Simulation summary

RuMnBr6 in C2/m was studied in rev-vdW-DF2, where its density of states within about 0.2 eV of the Fermi level equals 0.753 states/eV per atom, its spin polarisation near the Fermi level equals -16.32 % and its largest spin moment on one atom equals 3.886 μB.

Within r²SCAN, SrPbLa2CoTe2O12 in R3 (on the lattice of BaSrLa2CoTe2O12) is found to have a magnetic moment of 0.16 μB per atom.

Ni5Pt3Ge3Si5 in Cm (at 6 gigapascals) was studied in GGA-PBEsol, where its density of states within about 0.4 eV of the Fermi level equals 0.297 states/eV per atom.

Within r²SCAN, delafossite InCuO2 (sheared by +3% between the [1-100] and [11-20] axes) is found to have an energy relative to the unstrained cell of 2.093 meV/atom and a shear stress of 1.635 GPa.